First-principles data

We ran r²SCAN+SOC on PdNb2S6 (No. 12) and found that its density of states within about 0.2 eV of the Fermi level is 0.140 states/eV per atom.

When K2CuAs (No. 63) is calculated with HSE06, the calculated band gap is 1.76 eV.

When ordered Sr0.75Ca0.25F2 (No. 139) is calculated with PBEsol, the calculated band gap is 6.92 eV.

We ran HSE06 on KLaTi2O6 (No. 44) and found that its calculated smallest direct gap is 3.524 eV.

As measured, ZnSnP2 (I-42d) has a formation enthalpy of -86.6 kJ/mol. We ran PBEsol on chalcopyrite ZnSnP2 (I-42d) and found that its formation energy is -0.19 eV/atom.

When K2Na2GeO4 (No. 12) is calculated with TASK, the mean electron effective mass is 0.50 m_e.

When CsIrS2 (No. 166) is calculated with r2SCAN, the mean electron effective mass is 0.41 m_e.

When BaLaMnO4 (No. 107) is calculated with PBEsol, the net magnetic moment is 0.55 μB/atom.

We ran r2SCAN on La4RuAu (Cmmm) and found that its formation energy is -0.37 eV/atom.

We ran PBEsol on Ti4MoIr3 (I4/mmm) (remark: without LO-TO splitting) and found that its highest zone-center phonon frequency is 346 cm-1.

We ran HSE06 on ScPb2TaO6 (No. 38) and found that its calculated band gap is 3.91 eV.

We ran PBEsol on NbNi2 (Cmcm) and found that its volume is 12.8 Å³/atom.